Calculated properties

We ran DD-PBE0 on HSE06 geometries on Cd_Ga-As_N in GaN (gallium(III) nitride) (charge 0, spin 1/2, about Cs symmetry, nucleus: Ga with 3 N at 1.92 to 1.94 Å and 1 As at 2.27 Å, 2.27 Å from the atom with the most spin, mean of 2 alike) (remark: the isotropic part lacks core polarization) and found that its A_iso(⁶⁹Ga) is -44.8 MHz and its axial hyperfine coupling constant b of ⁶⁹Ga (with A∥ = a + 2b) is 2.39 MHz. When Li_Ga-F_O in monoclinic gallia (charge 0, spin 1/2, on the Ga site with 4 O at a mean 1.84 Å and the O site with 3 Ga at a mean 1.91 Å, about C1 symmetry, nucleus: Ga with 4 O at 1.82 to 1.86 Å, 3.31 Å from the atom with the most spin) is calculated with DD-PBE0 on HSE06 geometries (remark: the isotropic part lacks core polarization), the A_iso(⁶⁹Ga) is -14.3 MHz and the axial hyperfine coupling constant b of ⁶⁹Ga (with A∥ = a + 2b) is 0.47 MHz.